Simulation summary

| Compound | Symmetry | Case | Theory | Remark | Result |
|---|---|---|---|---|---|
| the reaction C2H4* → CH2CH* + H* on Si-terminated hexagonal MoSi2(10-11) | - | - | r2SCAN+rVV10//rev-vdW-DF2 | not checked against measurements | reaction energy (each species adsorbed separately) 0.14 eV |
| zinc-blende SiGe | F-43m | Cd on Si's site, an ordered alloy, net spin 1 μB at charge -1 and 0 μB at charge -2 | HISS + one-dimensional multiphonon theory with HSE06 coupling | from an extrapolated curve; other routes probably dominate; such values missed their lab check badly, and real capture can be far faster | direct multiphonon capture cross-section at 300 K (electron capture at charge -1) 6.1e-21 cm²; direct multiphonon capture cross-section at 300 K (hole capture at charge -2) 5.1e-20 cm² |
| adsorbate-free Cu(111) | - | C atom (in C3H11AlN; bonded to 3 H and N; one of 3 alike) of reacted AlH3(NMe3) (split into C3H11AlN (on Cu) and H (on Cu)), surface coverage 1.14 nm⁻² | r2SCAN ΔSCF on r2SCAN+rVV10 geometries | its lab check passed, but had no case like this; other products may be lower; the hole is probably overscreened in this small cell | core-level C 1s binding energy (from the Fermi level, calibrated to one measured line) 286.99 eV |
| gaseous CuI⁻ | - | doublet, anion of: copper monoiodide | ωB97X-D3(BJ) | - | Hirshfeld charge on the Cu atom -0.40 e; Hirshfeld charge on the I atom -0.60 e; Hirshfeld spin population on the Cu atom 0.90; Hirshfeld spin population on the I atom 0.10 |